{"compound": "Lu₂Ba₂O₅", "space_group": "Ima2", "system": "p-type carriers", "method": "r2SCAN with spin–orbit coupling", "highest power factor over relaxation time (with a coefficient of at least 100 microvolt per K, 300 K) [×10¹⁰ W/(m K² s)]": 7.0}
{"compound": "ErVO4", "space_group": "I41/a", "system": "at 600 K", "method": "r²SCAN", "lattice thermal conductivity within one 100 nm grain (a) [W/(m K)]": 3.0, "lattice thermal conductivity within one 100 nm grain (b) [W/(m K)]": 3.0, "lattice thermal conductivity within one 100 nm grain (c) [W/(m K)]": 2.6}
{"compound": "NbCu₃Se₂S₂", "space_group": "Cmm2", "system": "p-type carriers", "method": "HSE06 with spin–orbit coupling", "Seebeck coefficient at 600 K (doping 1e+18 per cm³) [μV/K]": 619, "Seebeck coefficient at 600 K (doping 1e+19 per cm³) [μV/K]": 424, "Seebeck coefficient at 600 K (doping 1e+20 per cm³) [μV/K]": 250, "Seebeck coefficient at 600 K (doping 1e+21 per cm³) [μV/K]": 114}
{"compound": "C-type lanthanum oxide", "system": "temperature: 600 K", "method": "r²SCAN", "cubic forces at classical thermal displacements percent of harmonic": 21, "four phonon percent of heat carrying phonons scattering": 5, "tunnelling percent of conductivity": 22}
{"compound": "CrScO₄", "space_group": "Fddd", "method": "r2SCAN+U", "mean phonon frequency (Sc) [cm-1]": 227, "mean phonon frequency (Cr) [cm-1]": 395, "mean phonon frequency (O) [cm-1]": 417}
{"compound": "ZrCs₄O₄", "space_group": "P2₁/c", "system": "temperature: 300 K", "method": "r2SCAN+rVV10", "frequency below which heat is carried (50%) [cm-1]": 26, "frequency below which heat is carried (90%) [cm-1]": 258}
{"compound": "B20 AlPt", "method": "r²SCAN", "rms displacement along one axis at 298 K (Pt) [Å]": 0.068, "rms displacement along one axis at 298 K (Al) [Å]": 0.073}
{"compound": "strontium aluminosilicate", "space_group": "P3̄c1", "system": "temperature: 300 K", "method": "r²SCAN", "cubic forces at classical thermal displacements percent of harmonic": 13, "four phonon percent of heat carrying phonons scattering": 7, "tunnelling percent of conductivity": 5}
{"compound": "KSbO₂", "space_group": "C2/c", "method": "r²SCAN", "computed band gap [eV]": 2.3}
{"compound": "ZrMgSe₃", "space_group": "P2₁/m", "system": "temperature: 300 K", "method": "r2SCAN+rVV10", "median speed (heat carriers along the worst direction) [km/s]": 1.6, "median lifetime (heat carriers along the worst direction) [ps]": 21}
{"compound": "ScY₃O₆", "space_group": "Ia3̄", "system": "n-type conduction", "method": "r2SCAN with spin–orbit coupling", "Seebeck coefficient at 900 K (doping 1e+18 per cm³) [μV/K]": -596, "Seebeck coefficient at 900 K (doping 1e+19 per cm³) [μV/K]": -398, "Seebeck coefficient at 900 K (doping 1e+20 per cm³) [μV/K]": -209, "Seebeck coefficient at 900 K (doping 1e+21 per cm³) [μV/K]": -59}
{"compound": "CdCu₂SiTe₂Se₂", "space_group": "Fmm2", "system": "n-type conduction", "method": "r2SCAN with spin–orbit coupling", "remark": "The undoped crystal's own electrons and holes change the coefficient by 10 μV/K or more up to 10¹⁹ per cm³ at 900 K, and the second set's often at heavier doping and lower temperature too. Those values hang on the gap, and on giving electrons and holes the same relaxation time. r2SCAN usually makes a gap too narrow. HSE06 gives these bands a gap of 1.08 eV", "Seebeck coefficient at 900 K (doping 1e+18 per cm³) [μV/K]": -265, "Seebeck coefficient at 900 K (doping 1e+19 per cm³) [μV/K]": -284, "Seebeck coefficient at 900 K (doping 1e+20 per cm³) [μV/K]": -134}
{"compound": "bixbyite scandium oxide", "system": "n-type conduction", "method": "HSE06 with spin–orbit coupling", "highest power factor over relaxation time (300 K) [×10¹⁰ W/(m K² s)]": 4.2, "highest power factor over relaxation time (600 K) [×10¹⁰ W/(m K² s)]": 12, "highest power factor over relaxation time (900 K) [×10¹⁰ W/(m K² s)]": 18}
{"compound": "zinc nitrate", "space_group": "R3̄", "system": "n-type conduction", "method": "r2SCAN with spin–orbit coupling", "remark": "The electrons are so heavy that they may hop rather than move in bands, which the calculation assumes", "Seebeck coefficient at 300 K (doping 1e+18 per cm³) [μV/K]": -742, "Seebeck coefficient at 300 K (doping 1e+19 per cm³) [μV/K]": -544, "Seebeck coefficient at 300 K (doping 1e+20 per cm³) [μV/K]": -349, "Seebeck coefficient at 300 K (doping 1e+21 per cm³) [μV/K]": -173}
{"compound": "TaSrSbO₆", "space_group": "P3̄1c", "system": "p-type carriers", "method": "r2SCAN with spin–orbit coupling", "remark": "The holes are so heavy that they may hop rather than move in bands, which the calculation assumes", "Seebeck coefficient at 300 K (doping 1e+18 per cm³) [μV/K]": 774, "Seebeck coefficient at 300 K (doping 1e+19 per cm³) [μV/K]": 575, "Seebeck coefficient at 300 K (doping 1e+20 per cm³) [μV/K]": 378, "Seebeck coefficient at 300 K (doping 1e+21 per cm³) [μV/K]": 189}
{"compound": "SnGeO₃", "space_group": "R3̄", "method": "r2SCAN+rVV10 and r2SCAN", "strongest Raman line [cm-1]": 119, "strongest Raman line percent of area": 49, "strongest Raman line efficiency [×10⁻⁹ per cm per sr]": 800, "total Raman efficiency [×10⁻⁹ per cm per sr]": 1600, "mean electronic permittivity": 4.43}